Within PET-OMat-S (machine-learned potential), LaCuC2 (Amm2) is found to have a shear modulus (VRH average) of 58.20 GPa, a polycrystalline Young's modulus (Hill) of 150.8 GPa, a Poisson's ratio (Hill) of 0.296, a longitudinal sound velocity v_l (polycrystalline) of 5.554 km s⁻¹, a polycrystalline shear wave velocity of 2.992 km s⁻¹ and a Debye temperature (elastic) of 408.2 K. Zr3MoS4Se2Te2 (P1) was studied in MS0 (remark: doubtful: it includes the strain energy of another functional's geometry), where its energy relative to the composition-weighted average of Mo2S2SeTe and Zr2S2SeTe in their Cm forms equals 56.43 meV per atom. Within sX-LDA, Mg3CdO4 (Pmm2) is found to have a calculated energy gap of 2.4 eV. Within r2SCAN meta-GGA, RbK4AuP2 (R-3m) is found to have a volume per atom of 31 Å^3/atom.